First-principles data

orthoferrite FeSmO3 | r2SCAN+U | phonon mean free path at 50% cumulative lattice thermal conductivity at 600 K (BTE, r2SCAN+U): 24.1 nm | four-phonon scattering fraction for heat-carrying modes at 600 K from the Boltzmann transport equation with r2SCAN+U: 11.1 %
Ca3Fe2Re2O12 (P1) | r2SCAN+U | bulk modulus K: 128 GPa
InTi2N MAX phase, (0001) face | r2SCAN | surface energy γ: 1.92 J m⁻²
SnMgCu2S4 (I-42m) | r2SCAN | mass density: 4.01 g/cc | E_compound − E_competing phases: 19 meV atom⁻¹ | energy of cohesion: 3.80 eV/atom
W2ScKO8 (P-3m1) | HSE06, with r2SCAN's spin-orbit correction | computed photodiode E_g: 5.68 eV
BaAg4Te3 (Cmcm) | r2SCAN+rVV10 | computed bandgap energy: 0.51 eV
Li3Zn2SbO6 (C2/m) | r2SCAN | volume: 9.6 A^3/atom
In2CaP2 (P63/mmc) | TASK | computed smallest vertical gap minus fundamental gap at the TASK level: 0.42 eV
ScPdGe (P-62m) | r2SCAN | r2SCAN resistivity of a square wire of width 8 nm at room temperature: 37.8 uOhm cm
Cu3Ir (Pnma) | r2SCAN | volume: 12.3 A^3/atom
Tm3Pt (Pnma), no spin | r2SCAN | ΔH_f: -0.82 eV/atom
half-Heusler RuTaSb, (311) face | r2SCAN (remark: may be polar) | surface energy γ: 2.31 J m⁻²